Simulation summary

With optB88-vdW//rev-vdW-DF2, we obtain for CO adsorbed on Ru/Si-terminated CsCl-type RuSi(110) (remark: the same calculation in rev-vdW-DF2 missed its lab check on binding energies) a harmonic ΔG_ads at 200 °C, 10 Pa of -0.56 eV, a harmonic ΔG_ads at 300 °C, 10 Pa of -0.33 eV and a harmonic ΔG_ads at 400 °C, 10 Pa of -0.10 eV.